Simulation summary

We ran r2SCAN on the (0001) face of La₂Pt₆Zn [No. 164] (t_film = 18.2 Å) (remark: doubtful) and found that its electron work function is 4.80 eV.

We ran PET-MAD-S 1.6+D3(BJ) (machine-learned potential) on Br_Se (site 1 of 4) in Zn₃In₂Se₆ [No. 146] (sublattice concentration 1/18) and found that its energy of substitution is 0.08 eV.

When the (001) face of V₃Ru [No. 63] (t_film = 8.4 Å) is calculated with HSE03 (remark: doubtful: it includes the strain energy of another functional's geometry), the surface energy σ is 3.17 J/m².

When the (100) surface of HfGeTe [P4/nmm] (9.6 Å film) is calculated with SevenNet-l3i5 (machine-learned potential), the surface energy σ is 0.96 J/m².

We ran PBEsol+DMFT on a 2D slab of TiCo₂Se₃ [No. 11] (2 ML) and found that its maximum PM-phase persistent d-shell moment is 1.216 Bohr magnetons, its maximum equal-time d-shell moment is 1.734 Bohr magnetons and its quasiparticle mass enhancement is 3.055.

We ran PBEsol on the (100) face of NiAuSn₂ [No. 59] (t_film = 5.8 Å) and found that its surface energy σ is 0.82 J/m².

When LuPtSn [No. 189] is calculated with vdW-DF2, the near-Fermi-level density of states (DOS, window half-width ≈ 0.2 eV) is 0.335 states/eV per atom.

When W_Sc (site 2 of 2) in Sc₄ZnC₂Bi [No. 187] (sublattice concentration 1/16) is calculated with r2SCAN+SOC, the near-Fermi-level density of states (DOS, window half-width ≈ 0.4 eV) is 0.526 states/eV per atom.

We ran HSEsol on Sc₈ZrN₆ [No. 148] and found that its near-Fermi-level density of states (DOS, window half-width ≈ 0.4 eV) is 0.270 states/eV per atom.

We ran SevenNet-0 (machine-learned potential) on La₃Co₃Sb [No. 176] and found that its formation enthalpy is -0.37 eV/atom.

When Zr₆Sc₂Si [No. 71] is calculated with MS-B86bl, the near-Fermi-level density of states (DOS, window half-width ≈ 0.4 eV) is 1.144 states/eV per atom.

We ran PET-OMat-S (machine-learned potential) on VCr₈ [No. 139] and found that its volume is 11.7 Å³/atom.

When neutral V_Mo (site 2 of 3) in Mo₅Ag [No. 12] (supercell of 36 atoms, under silver-rich conditions) is calculated with BEEF-vdW (remark: doubtful: it includes the strain energy of another functional's geometry), the defect formation enthalpy ΔHf is 2.87 eV.

When Cl_S in CdZn₂STe₂ [No. 44] (sublattice concentration 1/5) is calculated with PET-OMAD-S (machine-learned potential), the energy of substitution is 0.07 eV.

When Mg3YScCo2 [C2/m] is calculated with HSE06, the calculated band gap Eg is 0.00 eV.

When the (10-11) surface of Cu3Si2 [R-3m] (4.6 Å film) is calculated with vdW-DF-C09 (remark: doubtful), the electron work function is 4.33 eV.

We ran HSE06 on the (110) face of CoPt₂Pd [No. 123] (t_film = 3.8 Å) (remark: doubtful: the run may have ended in a false, metastable or unconverged electronic or spin state) and found that its near-Fermi-level density of states (DOS, window half-width ≈ 0.2 eV) is 0.465 states/eV per atom, its spin polarization ratio near the Fermi energy is -31.22 % and its maximum atom-resolved spin moment is 2.566 Bohr magnetons.

We ran WC on beta-Ti₃Au and found that its near-Fermi-level density of states (DOS, window half-width ≈ 0.4 eV) is 1.115 states/eV per atom.

When neutral V_N (next to 3 Sc and 3 Y) in Y₂Sc₅InN₈ [No. 12] (32-atom simulation cell) is calculated with HSE06, the calculated maximum gap around the Fermi energy is 1.057 eV and the calculated ε(lowest unoccupied) − ε(highest occupied) is 0.000 eV.

We ran MACE-MPA-0 (machine-learned potential) on Be₄Sn₄P₄Bi₃Sb [No. 1] and found that its formation enthalpy is -0.02 eV/atom.

We ran BEEF-vdW on the (010) surface of Li2NbO3 [C2/m] (13.2 Å film) (remark: doubtful: it includes the strain energy of another functional's geometry) and found that its surface energy σ is 1.53 J/m².

We ran r2SCAN+D3(BJ) on the (010) face of CsRbO₂Cl [No. 8] (t_film = 9.7 Å) and found that its calculated band gap Eg is 0.00 eV.

We ran LDA (VWN) on the (111) surface of WFe3 [Pm-3m] (6.2 Å film) (remark: doubtful: it includes the strain energy of another functional's geometry) and found that its surface energy σ is 3.36 J/m².

When the (100) face of RaSr₂F₆ [No. 139] (t_film = 4.2 Å) is calculated with HLE16, the CBM depth below vacuum is 1.32 eV.